DFT results

We ran PBEsol on rescaled r²SCAN geometries on an extra N atom in amorphous W64B20N16 (in one cell, at the most stable site, with nearby atoms W 2.00, W 2.05, W 2.12, W 2.13, W 2.23 Å away, without zero-point energy) (remark: not checked against measurements; a learned potential made the glass) and found that its lowest site solution energy per atom referenced to gaseous N2 is -1.08 eV.

We ran ωB97X-D3(BJ) on the gas-phase protonolysis TS for WH3Cl3 + H2 → WH4Cl2 + HCl (S = 0 pathway) and found that its absolute value of the imaginary frequency is 604 cm-1, its W···H separation in the additional bonding contact between the reactants is 2.00 Å, its W-H Mayer bond order (extra bond between the reactants) is 0.19 and its Σq_Hirshfeld (atoms of reactant 1) is -0.09 e.

We ran PBEsol on r²SCAN geometries on calcium diffusing by the vacancy mechanism in intermetallic Ru2Al3 (I4/mmm) (substitutional on the Al site, paired with V_Al) (remark: not checked against measurements; an upper bound; activation energies built on it missed their lab check) and found that its activation energy for migration within the (001) plane is 1.57 eV, its upper limit on the migration energy for diffusion in all three dimensions is 3.83 eV and its maximum saddle-point energy of the dopant-moving jumps, with the lowest dopant–vacancy pair as zero is 0.30 eV.

We ran r2SCAN on interstitial Al in AuAl (P21/m) (cell with β = 92°) (remark: not checked against measurements; a lower path may exist; the path runs obliquely to this direction) and found that its activation volume of migration across (001) is 4.4 Å3, its Vineyard attempt frequency across (001) is 2.4 THz and its magnitude of the saddle's imaginary frequency across (001) is 2.7 THz.

When wurtzite GaN alloyed with Be and Ge at 25% and 25% of the cation sites, respectively (unstressed, one Ga24Be12Ge12N48 SQS, uniform polarity inversion across the flat-layer hexagonal state) is calculated with r2SCAN (remark: not checked against measurements), the ferroelectric switching barrier is 462.7 meV per formula unit, the E_reversed − E_initial (dopants fixed in place) is 6.1 meV per formula unit and the spontaneous polarization P_s (half the switched charge along c) is 142.3 μC/cm2.

We ran rev-vdW-DF2 on cyclic CH2CH2CH2CH2CH2CH2CHCH adsorbed on the Ir(100) surface (remark: this method missed its lab check) and found that its E_ad (negative = bound) is -2.04 eV and its formation energy w.r.t. CH4(g) + H2(g) is 4.82 eV.

When a gold substitutional in germanium (at the measured lattice, charge -2, spin 1/2, about Cs symmetry, nucleus: Ge with 4 Ge at 2.45 to 2.46 Å, 7.94 Å from the atom with the most spin, mean of 2 alike) is calculated with DD-PBE0 on HSE06 geometries (remark: sensitive to the k-mesh; the isotropic part lacks core polarization), the isotropic ⁷³Ge hyperfine constant is -8.17 MHz and the uniaxial part (A∥ − A_iso)/2 of the Ge-73 hyperfine tensor is -1.33 MHz.

We ran r²SCAN+rVV10//rev-vdW-DF2 on adsorbed AlH(CH3)Cl → adsorbed Al(CH3)Cl + adsorbed H on θ-CuAl2(101) with Al/Cu termination (remark: the same calculation in rev-vdW-DF2 missed its lab check) and found that its activation energy (E_a) relative to the adsorbed reactant state is 0.10 eV and its E_TS − E(gas-phase reactant) is -1.54 eV.

When the reaction H2 → H* + H* (dissociative adsorption) on clean monoclinic HfO2 (-111) surface (in-plane supercell area of 1.31 nm²) is calculated with RPBE//r²SCAN+rVV10 (remark: not checked against measurements), the adsorption energy E_ads of the reactant (negative = exothermic) is 0.04 eV, the E_rxn of the product vs. separated reactants is 0.54 eV and the reaction energy referenced to the separated reactants, for the most favourable site found is 0.56 eV.

When the monoanion [Sb(C4H4O6)(OH)4]⁻ in water solution (octahedral, singlet, ligand bound by 1 alcohol O and 1 carboxyl O, protonated at alcohol O and carboxyl O; ligand, in any protonation state: L-tartrate) is calculated with B3LYP-D4/C-PCM with no outer waters, the r(O–H) for the most positive H is 0.985 Å, the zero-point energy is 384.2 kJ/mol and the Sb coordination number is 6.

When tetragonal P42/nmc ZrO2 with Gd substituting 12.5% of the cation sites and charge-compensating vacancies on 3.12% of the O sites (polar-phase (001) in-plane lattice, ε_∥ = +2%, this phase in its lowest-energy epitaxial orientation, single quasirandom Zr28Gd4O62 supercell) is calculated with r²SCAN+rVV10 (remark: the tetragonal cell is distorted, and is tetragonal only on average), the mean Z* of Gd is 3.99 e, the mean Z* of Zr is 5.26 e and the mean Z* of O is -2.63 e.

We ran r2SCAN on a Zn atom (bonded to 4 O; 2.66 Å from the defect) at interstitial H (charge -1; as H on metal; nearest metals Zn at 1.7 Å, Zn at 1.7 Å, Zn at 2.6 Å, Zn at 2.7 Å and Zn at 3.0 Å) in a-In–Ga–Zn–O with cation ratio In:Ga:Zn = 2:1:3 (remark: not checked against measurements; a learned potential made the glass; usually not the lowest form at this charge; includes a lasting rearrangement of the glass; without the cell's charged background, about 0.2 eV higher per unit of positive charge; with the core hole its sign may differ) and found that its ΔE_B(Zn 1s, initial state) with respect to the pristine-film Zn average is -0.38 eV and its initial-state Zn 1s core-level binding energy shift relative to the same atom in the defect-free structure is 0.09 eV.

When adsorbed Ni(CH2CHCH2)2 splitting into adsorbed Ni(CH2CHCH2) and adsorbed CH2CHCH2 on the Si-terminated (111) facet of NiSi2, precovered with 2.6 N(CH3)2 nm⁻² (in-plane cell area 1.15 nm²) is calculated with RPBE//rev-vdW-DF2 (remark: the reactant is unbound in this method, so this means little), the activation energy (E_a) relative to the adsorbed reactant state is 0.24 eV.

We ran LAK ΔSCF on r²SCAN geometries on a Ga atom (with a share of the trapped electrons; neighbours O at 1.88, 1.96, 2.00 and 2.22 Å; nearest metal In at 2.86 Å; 1.57 Å from the defect) at an O vacancy with one H 2.1 Å away (charge -1; as H on metal; the missing O was bonded to 2 In and 1 Ga; the metals nearest to the vacant site are Ga at 1.6 Å, In at 2.0 Å, In at 2.2 Å, In at 3.7 Å and Ga at 3.7 Å) in amorphous indium-gallium oxide (1:1 In:Ga) (remark: not checked against measurements; a learned potential made the glass; it may ionize in a larger cell; metals trap two of the electrons, and in HSE06 such forms are almost never as stable as charge +1; without the cell's charged background, about 0.2 eV higher per unit of positive charge) and found that its XPS chemical shift ΔE_b of the Ga 2p level relative to its mean in the defect-free film is -0.92 eV.

When a CoAl(001)/PbTiO3(001)/CoAl(001) capacitor (P4mm film, Co-terminated electrodes) under short-circuit boundary conditions (16 cation planes, lower termination TiO2, upper termination PbO, CsCl-structured CoAl electrodes epitaxially strained to the film, no intermixing, single domain, P away from the lower interface, planes counted from the lower interface, from which P points away) is calculated with r²SCAN+rVV10 (remark: not checked against measurements), the mean QTAIM charge of the cations in cation plane 7 is 2.30 e, the mean QTAIM charge of the cations in cation plane 8 is 1.43 e, the mean QTAIM charge of the cations in cation plane 9 is 2.30 e, the mean QTAIM charge of the cations in cation plane 10 is 1.43 e, the mean QTAIM charge of the cations in cation plane 11 is 2.30 e and the mean QTAIM charge of the cations in cation plane 12 is 1.43 e.

When H/1H-WSe2 (one H atom, free-standing monolayer, one top-side V_Se) is calculated with rev-vdW-DF2 on r²SCAN+rVV10 geometries (remark: r2SCAN+rVV10 missed the one such barrier measured; the highest hop lies on one face, not in the crossing; partly strain, at r2SCAN+rVV10's lattice constant), the barrier to pass through the sheet from where it lands, from above is 2.33 eV, the below-to-above crossing barrier from the landing site is 0.22 eV, the transition-state energy for permeation relative to the free atom is -0.25 eV and the E_TS for penetration relative to ½ H2 is 2.17 eV.

When the reaction O-InEt2* + NH3 → O-InEt(NH2)* + C2H6 (co-reactant's ligand exchange; following O-H* + InEt3 → O-InEt2* + C2H6; the grafted In is bonded to one O and one OH of the surface) on α-cristobalite SiO2(101) surface with 4.9 single silanol groups/nm² (in-plane supercell area of 1.63 nm²) is calculated with transition-state theory on r²SCAN+rVV10 (remark: this method missed its lab check on barriers; a lower path may exist), the lg(k/s⁻¹) for passage over the barrier from the adsorbed state at 300 °C is 4.5 and the lg(k/s⁻¹) for passage over the barrier from the adsorbed state at 400 °C is 5.8.

When Al replacing Si near the interface of Si3N4 on the polar Al0.25Ga0.75N surfaces (1.7 Å into the amorphous Si3N4 from interface 1, the metal face, (0001), of Al0.25Ga0.75N against Si3N4, at a site bonded to 4 N, Fermi level at the VBM of Al0.25Ga0.75N, against fcc Al and Si) is calculated with HISS (remark: one site in one model; a hybrid's energy for a metal is a doubtful reference; not checked against measurements), the E_f (q = +1) is 0.75 eV, the E_f (q = 0) is 1.62 eV and the E_f (q = -1) is 3.24 eV.

We ran r²SCAN with half a core hole on an O atom (neighbours Ga at 1.83 Å (which has 4 O), Ga at 1.86 Å (5 O), Zn at 2.24 Å (4 O)) in amorphous In-Ga-Zn oxide (In:Ga:Zn = 2:3:1) (defect-free, quenched sample 2, 1 eV broadening, energy scale calibrated to ZnO's measured peak) (remark: not checked against measurements; a learned potential made the glass) and found that its cross section at the 1st of 2 maxima in the O K-edge NEXAFS spectrum is 1.05 Mb and its cross section at the 2nd of 2 maxima in the O K-edge NEXAFS is 1.24 Mb.

When the metal with the most spin at an O vacancy holding one H (charge 0; with one electron trapped on metals) in amorphous indium-zinc oxide (1:1 In:Zn) is calculated with HSE06 on r²SCAN geometries (remark: not checked against measurements; a learned potential made the glass; this method's Ga and In couplings were 30 to 70% too small in two measured radicals; the isotropic part lacks core polarization; such forms are almost never the stable ones; most sites may ionize in a larger cell; some sites have a separate and much higher structure than the next lower charge's), the ⟨A_iso(¹¹⁵In)⟩ over 5 sites where that is In is 3620 MHz, the A_iso(¹¹⁵In) (min. of 5 sites where that metal is In) is 2131 MHz, the A_iso(¹¹⁵In) (max. of 5 sites where that metal is In) is 7496 MHz and the spread (1σ) of the ¹¹⁵In Fermi contact coupling constant over 5 sites where that is In is 2211 MHz.

We ran PBE0-D3(BJ) on r²SCAN+rVV10 geometries on the reaction Ca-O + NH3 → Ca-NH2 + H-O of one molecule with one Ca-O bond in CaMgSi2O6 (amorphous) (site: one bond selected for low TS energy, length: 2.38 Å, attacked Ca neighbours: 5 O, leaving O neighbours: 1 Si + 3 Ca, angles to the bond at O: 112°, 118°, 136°) (remark: not checked against measurements; a learned potential made the glass; other bonds change too; the search is unsure in glasses with a metal) and found that its pre-reaction complex (PRC) formation energy from the free gas molecule and the empty glass host is -0.06 eV.

When (Nb_Mg)_1(Li_Mg)_3 in rock-salt MgO, 16-f.u. cell (lowest arrangement found, stress-free, space group Fmm2, pseudocubic axes a ≤ b ≤ c, single domain at 0 K and fixed strain) is calculated with PBEsol (remark: the same calculation in r2SCAN+rVV10 missed its lab check; r2SCAN+rVV10 misses the rise in permittivity seen in real (Be,Mg)O films), the minimum eigenvalue of the total (electronic + ionic) dielectric tensor is 13.7, the intermediate principal static dielectric constant is 13.9 and the max. principal static k-value is 14.7.

We ran HSE06 on r²SCAN geometries on Si interstitial at the C-core 90° basal Shockley partial dislocation in silicon carbide (P63mc) (4H polytype, Burgers vector 1/3⟨1-100⟩, line along ⟨11-20⟩, glide plane (0001), core structure: glide set, with the single-period reconstruction, one defect per 12.3 Å of line) (remark: the same calculation in r2SCAN missed its lab check in Si; may include the metastable core's own relaxation) and found that its dislocation binding energy with the Fermi level at the middle of the band gap, positive if attractive, defect charge +2 in the bulk and 0 at the dislocation core is 6.02 eV and its defect–dislocation binding energy for q = 0, positive for attraction is 7.21 eV.

When chlorine transfer from adsorbed Ta(CH3)Cl2 to the N-terminated ε-TaN(10-11) surface to form adsorbed Ta(CH3)Cl is calculated with RPBE//rev-vdW-DF2, the activation energy (E_a) relative to the adsorbed reactant state is 0.29 eV.